- Bi2Sb2SeTe5 [Pm]: PET-OMat-S+D3(BJ) (machine-learned potential) cell volume per atom 32.0 Å^3/atom
- Heusler FeCo2In [Fm-3m], Ni substituting for Co, 1 in 16: PBEsol unit-cell edge length a 5.890 Å, mean dopant–neighbour distance over the 8 closest atoms 2.566 Å, volume change per atom 0.345 %
- PdCoO2 delafossite(11-20) surface, 5.7 Å thin film: PBE mean density of states in a window of roughly ±0.2 eV centred on E_F 0.694 states/eV per atom
- YB6 [Pm-3m]: r2SCAN mean density of states in a window of roughly ±0.4 eV centred on E_F 0.118 states/eV per atom